Simulation summary

Formula; Symmetry; Case; Method; Remark; Result
RuTi; Pm-3m; Cr on Ru's site, rich limits set by the pure elements or spontaneous vacancies, ignoring other compounds; PBEsol on r2SCAN geometries; not checked against measurements; "defect formation energy of dissolved Cr, Ru-rich chemical potentials, bulk Cr reference 1.10 eV; defect formation energy of dissolved Cr, Ti-rich chemical potentials, bulk Cr reference -0.41 eV"
excess W atom dissolved in porous OSG (SiCOH) at two methyl groups per three Si; -; energetically preferred site of each cell, arithmetic mean over cells; HSE06 on r2SCAN geometries; "not checked against measurements; the glass is a bond-switching model"; "(2+/+) thermodynamic transition level above the valence band edge 1.96 eV; (+/0) thermodynamic transition level above the valence band edge 3.37 eV"